Computed values

r2SCAN+rVV10 gives the reaction GeH3C4H9(g) → GeH2C4H9* + H* (dissociative adsorption) at two neighbouring rebonded atoms at a step's foot (bare Si and bare Si) on otherwise H-passivated Si(001)-2×1 surface with rebonded SB steps (4.73 nm² slab cell) (remark: this method missed its lab check on barriers; the saddle may be that of another motion) an activation barrier (from the adsorbed state) of 0.15 eV, a transition-state energy (relative to the separated reactants) of -0.45 eV, a reverse barrier of 2.36 eV and an overall barrier (largest rise from any state to a later one) of 0.15 eV. r2SCAN+rVV10 gives the etch step (*O)Si(CH3)3 + HCl(g) → *OH + SiCl(CH3)3(g) (HCl breaking the last Si-O back bond) on methyl-capped low-cristobalite SiO2(101) with 2.4 trimethylsiloxyl groups and 2.4 OH per nm² (lateral cell area of 1.63 nm²) (remark: this method missed its lab check on barriers) an activation barrier (from the adsorbed state) of 1.74 eV, a transition-state energy (relative to the separated reactants) of 1.26 eV and a reverse barrier (from the adsorbed products) of 1.74 eV. RPBE//r2SCAN+rVV10 predicts that the reaction Al (adatom) + Si (top layer) → Al (top layer) + Si (adatom) (an adatom's exchange into the top layer) on clean (2×1)-reconstructed Si0.5Ge0.5(001) under −2.0% epitaxial strain, matched to Si (2.36 nm² slab cell) (remark: not checked against measurements; one random arrangement of the alloy) has an activation barrier of 1.09 eV and a reverse barrier (from an intermediate) of 0.64 eV. HSE06-D3(BJ)//r2SCAN+rVV10 gives the reaction [C5H9O2]* + MoCl5 → Cl* + [C5H9O2]MoCl4 at a full inhibitor layer of pivalic acid (bound by tBuCOOH + NH2* → C5H9O2* + NH3; 3.4 per nm²) on amorphous Si3N4 with 4.3 NH2 and 4.3 NH per nm² (1.16 nm² cell) (remark: not checked against measurements; from a constrained structure, not a true saddle; its edge-sharing tetrahedra may be unusually reactive; its electronic state is in doubt; one patch of a glass that a learned potential made; the slab has a lower form) an activation barrier (from the adsorbed state) of 5.57 eV. RPBE//r2SCAN+rVV10 predicts that the reaction GeH4(g) → GeH3* + H* (dissociative adsorption; GeH3 goes to the Si atom and H to the Ge atom) at two bonded surface atoms (bare Si and bare Ge) on otherwise hydrogen-terminated Si(110) surface (1.25 nm² slab cell) (remark: r2SCAN+rVV10 missed its lab check on barriers; a lower path may exist; one fragment hasn't reached its own site) has an activation barrier (from the adsorbed state) of 0.66 eV, a transition-state energy (relative to the separated reactants) of 0.81 eV and an overall barrier (largest rise from any state to a later one) of 0.81 eV. RPBE//r2SCAN+rVV10 gives the etch step *IrCl2 + *Cl → IrCl3(g) (the Ir is an adatom, and takes Cl from the terrace) on Cl-covered Ir(111) (3.9 Cl atoms per nm² on the terrace) (lateral cell area of 1.02 nm²) (remark: not checked against measurements) an activation barrier of 0.63 eV and a reverse barrier (from the adsorbed products) of 0.84 eV. HSE06-D3(BJ)//r2SCAN+rVV10 predicts that the reaction SiMe2Cl2 → SiMe2Cl* + Cl* (SiMe2Cl2 = dichlorodimethylsilane) on non-crystalline Al2O3 with 7.2 surface OH groups per square nanometer (lateral cell area: 1.11 nm²) (remark: r2SCAN+rVV10 missed its lab check on barriers; a lower path may exist; one patch of a glass that a learned potential made; the slab has a lower form) has an activation barrier (from the adsorbed state) of 1.19 eV and a transition-state energy (relative to the separated reactants) of 0.20 eV.